{"compound": "CH3CH(CH3)OH adsorbed on Ru(0001) with a precoverage of 2.0 CH2CHCHCH2 nm⁻²", "system": "cell cross-section 1.02 nm^2", "method": "r2SCAN+rVV10//rev-vdW-DF2", "remark": "the same calculation in rev-vdW-DF2 missed its lab check on clean surfaces", "energy of adsorption (negative = exothermic) [eV]": -0.83, "weakening of adsorption relative to the clean surface (positive if weaker) [eV]": 0.27}
{"compound": "ordered Hf0.5Zr0.5O2", "space_group": "Pc, monoclinic", "system": "Au replacing Hf (AuHf), overall spin moment 0 μB when the defect charge is -3, 1 μB when it is -4", "method": "DD-r2SCAN", "remark": "it has rearranged away from the named sites; one charge is never the lowest (negative U); the host also self-traps holes; such values missed their lab check", "0 K emission peak width (FWHM) for capture of a VBM hole by the -4 charge state [eV]": 0.46}
{"compound": "Ge-for-Ga substitution at a Ga dangling bond with three N back-bonds near the interface of Si3N4 on polar Al0.25Ga0.75N surfaces", "system": "in the Al0.25Ga0.75N layer, 0.6 Å from its metal-polar (0001) boundary with Si3N4 (interface 1)", "method": "DFT-HSE06", "remark": "one site in one model; shallow levels aren't counted", "q(EF = E_VBM), Al0.25Ga0.75N [e]": 2, "stable charge q at the Al0.25Ga0.75N conduction-band edge Fermi level position [e]": 0.00}
{"compound": "cubic aluminum antimonide", "space_group": "F-43m, cubic", "system": "Si on Al's site at the Al core of the 30° Shockley partial, Burgers vector 1/6⟨112⟩, line along ⟨110⟩, glide plane (111), core structure: glide set, with its core atoms paired along the line, one defect per 17.5 Å of line", "method": "HSE06 on r2SCAN geometries", "remark": "the same calculation in r2SCAN missed its lab check in Si; includes the potential of a charged line, which depends on the cell", "Eb to the dislocation (q = +1, Eb > 0 attractive) [eV]": 0.84}
{"compound": "H_i in a-InGaZnO4 (quench rate 3 K/ps)", "system": "N = 168 atoms, sample 1, EF − E_CBM = 0, with respect to ½H2", "method": "DD-PBE0", "remark": "a learned potential made the glass; not checked against measurements", "E_form at the most stable site (q = -1, hydride only for q = -1) [eV]": 0.40}
{"compound": "amorphous InGaZnO_x (In/Ga/Zn molar ratio 1/3/6)", "system": "Ga atom (bonded to 4 O; 3.76 Å from the defect) at an O vacancy holding one H (charge -1; as H on metal; the missing O was bonded to 1 Ga and 3 Zn; nearest metals Zn at 1.5 Å, Ga at 1.7 Å, Zn at 2.0 Å, Zn at 2.3 Å and Ga at 3.5 Å)", "method": "LAK on r2SCAN geometries", "remark": "such values missed their lab check; a learned potential made the glass; metals trap two of the electrons, and in HSE06 such forms are almost never as stable as charge +1", "quadrupole interaction constant C_Q of the ⁷¹Ga nucleus [MHz]": 19.6}
{"compound": "shorted FeCAP made of (001)-oriented Pca21 Hf0.5Zr0.5O2 and (111)-oriented, titanium-terminated TiN electrodes", "system": "8 cation planes thick, ordered alloy, rock-salt TiN strained to fit the film, abrupt single-domain model, polarization counted from cubic fluorite, with W in place of all the outermost cations and 1 O added for each outermost cation at its top interface, polarized away from the top interface", "method": "LDA on r2SCAN+rVV10 geometries", "remark": "not checked against measurements; the film became distorted at an interface", "out-of-plane electric field Ez inside the film (negative if antiparallel to P) [MV/cm]": -9.4}
{"compound": "2H-MoTe2 (P63/mmc) with I on 2.08% of the Te sites (5.4×10²⁰ cm⁻³)", "system": "bulk layered crystal, periodic array of neutral dopants, at the undoped r2SCAN+rVV10 lattice, no spin-orbit coupling", "method": "TASK on r2SCAN+rVV10 geometries", "remark": "not checked against measurements; the conduction band edge is ill-defined", "energy change from undoped to doped crystal for the lowest majority-spin sublevel of the conduction band minimum [eV]": -0.141, "spectral weight of the lowest level arising from conduction-band-edge splitting in the majority-spin channel [%]": 39, "dopant-induced energy shift of the second-lowest level arising from conduction-band-edge splitting in the majority-spin channel [eV]": -0.013, "majority-spin spectral weight of the second-lowest split conduction-band-edge level [%]": 55}
{"compound": "Si(100)-2×1 fully covered by H-Si-Si-H dimers", "system": "one impact of a neutral 50 eV Ar atom, polar angle 75° from the surface normal, flight line 1.98 Å from H 1.4 Å over the top and 1.01 Å from H 1.4 Å over the top, slab temperature 0 K, depth = distance below the highest host atom, negative if above", "method": "r2SCAN molecular dynamics", "remark": "one trajectory, not a mean", "E_kin of the projectile at 234 fs [eV]": 30.28}
{"compound": "CH3N(CH3)CH2C(CH3)O on the (001) face of Al/Cu-terminated η2-CuAl in the b < c < a setting", "method": "RPBE//rev-vdW-DF2", "remark": "the same calculation in rev-vdW-DF2 missed its lab check on binding energies", "free energy of adsorption with harmonic vibrational contributions at 200 °C and 10 Pa [eV]": 0.32, "free energy of adsorption with harmonic vibrational contributions at 300 °C and 10 Pa [eV]": 0.65, "free energy of adsorption with harmonic vibrational contributions at 400 °C and 10 Pa [eV]": 0.97}
{"compound": "zinc-blende boron monophosphide", "space_group": "F-43m", "system": "Er replacing B, with the pure elements as reservoirs", "method": "rev-vdW-DF2 with HSE06 band edges", "remark": "not converged with the cell's size; the guest's 4f shell is frozen; not checked against measurements", "formation energy for EF in the middle of the band gap [eV]": 5.02, "equilibrium charge state for a mid-gap Fermi level [e]": 0.00}
{"compound": "aqueous-phase reaction between HOCl and Ge(OH)3(SiH3) forming HCl and Ge(OH)3(OSiH3)", "system": "undissociated species, c = 1 mol/L, pure H2O as implicit solvent only", "method": "ωB97M-V/C-PCM//B3LYP-D4", "remark": "checked against only a few measurements", "ΔG of reaction (25 °C) [kJ mol⁻¹]": -365.8}